Calculated properties

At the DFT-PBEsol level, the Ti (11$\bar{2}$1)[1$\bar{1}$00] STGB (hcp) (pulled perpendicular to the grain boundary at fixed cross-section and 0 K, 36-site bicrystal cell, 5.1 Å across at minimum, grains 13 Å thick, energy cutoff of 520 eV) (remark: not checked against measurements; a lower structure of the boundary may exist; the cell's two boundaries interact) shows a last normal stress before it first gives way of 18.4 GPa.